Calculated properties

Ga₃RuY (111) surface [Pm3̄m], half a plane of Y termination above 3 Ga by r2SCAN meta-GGA -> outward displacement of the outermost Y atoms relative to the slab centre -0.28 angstrom
Hf0.633Zr0.367S3 [P21/m], random alloy by HSE06 hybrid DFT -> calculated band-gap energy (incl. SOC) 1.96 eV, calculated lowest direct bandgap 2.03 eV, calculated bowing parameter b of the energy gap 0.05 eV
Ge₀.₇₃₈Si₀.₂₆₂O₂ [P4₂/mnm], random solid solution by HSE06 hybrid DFT -> calculated band gap 4.42 eV
Ba₃Pt₂ [R3̄m] by r2SCAN+rVV10 -> atomic volume 39.8 Å^3/atom